DFT results

Mg2ScTaO6 [R3], Ti substituting for Sc, 1 in 4 by mBEEF (remark: doubtful: it includes the strain energy of another functional's geometry) → substitutional energy 2.4 eV
epsilon-iron monosilicide, Zn$_{Si}$ center, 1-in-16 replacement by r2SCAN+rVV10 (remark: doubtful: the cells may be in different spin or electronic states, so their differences needn't come from the stated change) → substitutional energy 1.2 eV
AgAl$_6$ [R$\bar{3}$m, No. 166], Pb$_{Ag}$ center, 1-in-4 replacement by SOGGA → substitutional energy 1.5 eV
Si3As4 [P-43m], P substituting for As, 1 in 16 by r2SCAN → substitutional energy -0.1 eV
Cu2CdSnTe4 [I-42m], Ga substituting for Cd, 1 in 4 by r2SCAN (remark: doubtful) → substitutional energy 0.6 eV
Ba2CoAgN [P4/mmm], Zn substituting for Co, 1 in 6 by HSE06 (remark: doubtful: it includes the strain energy of another functional's geometry) → substitutional energy 0.3 eV
Pd$_3$Cu$_3$In$_2$ [Pmmm, No. 47], Sn$_{In}$ center, 1-in-8 replacement by PET-OMAD-S (machine-learned potential) → substitutional energy 0.0 eV
Y$_2$Pt$_9$Sb [P4/mmm, No. 123], Bi$_{Sb}$ center, 1-in-4 replacement by PBEsol → substitutional energy 0.7 eV
AgNCO [P2$_1$/m, No. 11], Mg$_{Ag}$ center, 1-in-8 replacement by LDA (remark: doubtful: it includes the strain energy of another functional's geometry) → substitutional energy -2.3 eV
ZrNiCuAl [F$\bar{4}$3m, No. 216], Pb$_{Al}$ center, 1-in-8 replacement by BLYP (remark: doubtful: it includes the strain energy of another functional's geometry) → substitutional energy 1.9 eV
LaRh$_6$Sn$_4$ [P$\bar{6}$m2, No. 187], Pb$_{Sn}$ center (9-fold site), 1-in-12 replacement by PBEsol → substitutional energy 1.5 eV
Heusler LiNi$_2$Ge, Cu$_{Ni}$ center, 1-in-16 replacement by MACE-MPA-0 (machine-learned potential) → substitutional energy 0.5 eV
PtPd$_6$Ag [Fm$\bar{3}$m, No. 225], Fe$_{Pd}$ center, 1-in-24 replacement by SevenNet-l3i5 (machine-learned potential) → substitutional energy 0.1 eV
Mg3Zn2 [C2/m], Cu substituting for Zn, 1 in 12 by PET-MAD-S 1.6 (machine-learned potential) → substitutional energy 0.0 eV
HfMnIr2Co2Al2 [P-4m2], Ga substituting for Al (8-fold site), 1 in 8 by r2SCAN → substitutional energy 0.8 eV
SrFeGa$_4$ [Pmma, No. 51], Al$_{Ga}$ center (4-fold site), 1-in-16 replacement by r2SCAN+rVV10 (remark: doubtful: it includes the strain energy of another functional's geometry) → substitutional energy 0.0 eV
Ge$_5$Si [P2$_1$, No. 4], Sn$_{Ge}$ center (site 2 of 5), 1-in-20 replacement by PET-MAD-S 1.6 (machine-learned potential) → substitutional energy 0.4 eV
La$_2$Rh$_3$CuGa$_4$ [P$\bar{4}$m2, No. 115], Sn$_{Ga}$ center (site 2 of 3), 1-in-16 replacement by PBEsol → substitutional energy 0.2 eV
δ-Al$_3$Ni$_2$, Sn$_{Al}$ center (11-fold site), 1-in-18 replacement by HSE06 → substitutional energy 0.6 eV
HfSnPtS$_6$, Al$_{Pt}$ center in a sheet, 1-in-4 replacement by WC (remark: doubtful: it includes the strain energy of another functional's geometry) → substitutional energy -0.8 eV
CrPt$_2$Au [P4/mmm, No. 123], Cu$_{Pt}$ center, 1-in-16 replacement by PBEsol → substitutional energy 0.3 eV
V$_7$Pt [Im$\bar{3}$m, No. 229], Pd$_{Pt}$ center, 1-in-4 replacement by HSE06 → substitutional energy 1.6 eV
Ba$_2$LaSbO$_6$ [C2/m, No. 12], Ge$_{Sb}$ center, 1-in-4 replacement by PET-OMat-S (machine-learned potential) → substitutional energy 1.2 eV
Nb$_3$Au$_2$ [I4/mmm, No. 139], Fe$_{Au}$ center, 1-in-10 replacement by AM05 (remark: doubtful: it includes the strain energy of another functional's geometry) → substitutional energy 1.0 eV